Within r2SCAN, WAl3Sc3O12 (space group R3) (remark: doubtful) is found to have a mh* (harmonic average over directions) of 6.486 m₀.

Within r2SCAN, P3Cl14Br (space group I4/m) (remark: doubtful) is found to have a mh* (harmonic average over directions) of 8.645 m₀.

AlAuSTe (space group I212121) was studied in WC (remark: doubtful), where its mh* (harmonic average over directions) equals 0.195 m₀.

Within r2SCAN, Ba4Ge3O10 (space group I4/mmm) (remark: doubtful) is found to have a mh* (harmonic average over directions) of 1.377 m₀.

C14H8S2 (space group P21/c) was studied in r²SCAN+D3(BJ) (remark: doubtful), where its mh* (harmonic average over directions) equals 5.666 m₀.

Cd2BaCs2Se4 (space group C2/m) was studied in MGGAC (remark: doubtful), where its mh* (harmonic average over directions) equals 1.312 m₀.

Within PBEsol, CoCs2SeSF (space group Cm) (uniaxially strained by +2% along [11-20]) (remark: doubtful) is found to have a mh* (harmonic average over directions) of 3.034 m₀.

Within r2SCAN, FeSbSe (space group P21/c) (+2.4% (001) biaxial strain, out-of-plane dimension fixed) (remark: doubtful) is found to have a mh* (harmonic average over directions) of 1.064 m₀.

Hg2Zn2SeTe3 (space group Cm) was studied in HLE16, where its mh* (harmonic average over directions) equals 0.187 m₀.

Ca2Sr2Sb2Se (space group I4/mmm) (in the Sr2Ca2Sb2S lattice) was studied in r2SCAN, where its mh* (harmonic average over directions) equals 0.412 m₀.

PbZrO3 (lead(II) zirconate) (space group R-3c) (shear strain of +4.5% between the [1-100] and [0001] directions) was studied in PBEsol, where its mh* (harmonic average over directions) equals 0.759 m₀, its median of the optical transition energies equals 5.934 eV, its energy relative to the unstrained structure equals 3.565 meV atom⁻¹ and its shear stress equals 2.425 GPa.

Within r2SCAN, GaIn2Sc4N7 (space group I4mm) is found to have a mh* (harmonic average over directions) of 0.761 m₀.